{"formula": "orthorhombic BCrGa", "sg": "#63", "xc": "r²SCAN", "elastic shear modulus [GPa]": 116, "modulus of elasticity in tension [GPa]": 285}
{"formula": "orthorhombic N6Ti5", "sg": "#67", "xc": "GGA-PBEsol", "elastic shear modulus [GPa]": 164, "modulus of elasticity in tension [GPa]": 403}